TaNiSi (110) surface in F-43m, No. 216, 9.9 Å slab | GGA-PBE (remark: doubtful: it includes the strain energy of another functional's geometry) | surface energy γ: 1.74 J/m²
RbLaO2 (11-20) surface in R-3m, No. 166, 7.5 Å slab | GGA-PBE | calculated energy gap: 2.04 eV
PtCuAl4 (100) surface in I422, No. 97, 9.2 Å slab | MS2 | work function Φ: 4.26 eV
ordered Sr0.5Ca0.5TiO3 (100) surface in I-42m, No. 121, 5.5 Å slab | MACE-MPA-0 (machine-learned potential) | surface energy γ: 0.75 J/m²
SrMn2O4 in C2/c, neutral Sr vacancy, 28-atom cell | HSEsol | calculated largest gap near E_F: 2.268 eV | calculated E_LUMO − E_HOMO: 2.268 eV | net spin magnetisation per cell: 0.000 μ_B | largest local spin magnetic moment μ_spin: 3.200 μ_B
wurtzite BeO in P63mc, neutral O interstitial, 36-atom cell | GGA-PBEsol | largest displacement magnitude among host-lattice atoms: 0.680 Å
In3AlNP3 in Amm2, No. 38, Va_In (q = 0) defect (next to 2 N and 2 P), periodic cell with 32 atoms | GGA-PBE (remark: doubtful: the moment doesn't fit the electron count, so bands are partly filled on this k-mesh) | net spin magnetisation per cell: 1.389 μ_B | largest local spin magnetic moment μ_spin: 0.437 μ_B
ordered Ge0.5Si0.5O2 (110) surface in C222_1, No. 20, 15.2 Å slab | HSE06@PBE | calculated minimum direct band gap: 5.872 eV